DFT results

- La-Ag-Ga compound LaAgGa (P6̄m2): r²SCAN colour CIELAB (L*) 80, colour CIELAB (a*) -3, colour CIELAB (b*) 5, colour CIELAB (C*) 6
- MgVRuIr (F-43m): r²SCAN colour CIELAB (L*) 85, colour CIELAB (a*) 0.00, colour CIELAB (b*) 1, colour CIELAB (C*) 1
- titanium niobium carbide (TiNb₂C₂) (C2/c): r²SCAN colour CIELAB (L*) 77, colour CIELAB (a*) -2, colour CIELAB (b*) 10, colour CIELAB (C*) 10
- LaY2P3 (Immm): r²SCAN colour CIELAB (L*) 64, colour CIELAB (a*) 2, colour CIELAB (b*) 0.00, colour CIELAB (C*) 2
- Ca2CuN (Cmcm): r²SCAN colour CIELAB (L*) 70, colour CIELAB (a*) 4, colour CIELAB (b*) -1, colour CIELAB (C*) 4
- tin telluride (SnTe) (P6₃/mmc): r2SCAN+rVV10 colour CIELAB (L*) 84, colour CIELAB (a*) -2, colour CIELAB (b*) -1, colour CIELAB (C*) 2
- La-In-Ga-Al compound La₂InGa₄Al₃ (P4̄m2): r²SCAN colour CIELAB (L*) 83, colour CIELAB (a*) 1, colour CIELAB (b*) -1, colour CIELAB (C*) 1
- barium osmium phosphide (BaOs₂P₂) (I4/mmm): r²SCAN colour CIELAB (L*) 68, colour CIELAB (a*) 8, colour CIELAB (b*) 2, colour CIELAB (C*) 8
- Zr₈Ge₂C₃N₃ (P3̄m1): r²SCAN colour CIELAB (L*) 81, colour CIELAB (a*) -3, colour CIELAB (b*) 8, colour CIELAB (C*) 9
- Ir-Al compound Ir₅Al₆ (Immm): r²SCAN colour CIELAB (L*) 78, colour CIELAB (a*) -6, colour CIELAB (b*) 7, colour CIELAB (C*) 10
- Sc-Mg-Zn compound Sc₄MgZn₅ (P4/mmm): r²SCAN colour CIELAB (L*) 78, colour CIELAB (a*) 1, colour CIELAB (b*) 3, colour CIELAB (C*) 3
- Mg-Ru-Ga compound MgRuGa₂ (P2₁/c): r²SCAN colour CIELAB (L*) 73, colour CIELAB (a*) 3, colour CIELAB (b*) 4, colour CIELAB (C*) 5
- Ti-Rh-Pd-Ga compound Ti₂RhPdGa₂ (P6̄m2): r²SCAN colour CIELAB (L*) 79, colour CIELAB (a*) 2, colour CIELAB (b*) 0.00, colour CIELAB (C*) 2
- Zr-Pt-Bi compound Zr₆PtBi₂ (P6̄2m): r²SCAN colour CIELAB (L*) 78, colour CIELAB (a*) 0.00, colour CIELAB (b*) 5, colour CIELAB (C*) 5
- Y2ScIr2 (P4/mbm): r²SCAN colour CIELAB (L*) 78, colour CIELAB (a*) 0.00, colour CIELAB (b*) -1, colour CIELAB (C*) 1
- scandium niobium phosphide (ScNbP) (Pnma): r²SCAN colour CIELAB (L*) 76, colour CIELAB (a*) 1, colour CIELAB (b*) 5, colour CIELAB (C*) 5